With r²SCAN, we obtain for the (001) surface of ThCr2Si2-type SrCo2P2 (I4/mmm) (ending in half a plane of Sr over P) a Δz of surface Sr (positive away from the slab center) of -0.33 Å.

Calculations on a random mixed crystal of Au1−xPtx (x = 0.746) (#225) with r²SCAN yield a mean atomic volume of 15.8 Å3/atom.

With r2SCAN with HSE06 band edges, we obtain for the point defect Va(Li) in Li1 Mo4 Nd2 O16 Tl1 (#15) (remark: further charges may be stable) a no. of unpaired electrons for defect charge 0 of 1 and a no. of unpaired electrons for defect charge -1 of 0.00.

Calculations on C(N)–Va(B) in h-BN (#194) with PBE0 (remark: C_N–v_B(+1) can rearrange into a lower defect; C_N–v_B can rearrange into a lower defect; v_B can rearrange into a lower defect) yield a binding energy of the complex (C(N)^• + Va(B)^× ⇌ (C(N)–Va(B))^•, energy cost of separating the pair) of 5.31 eV.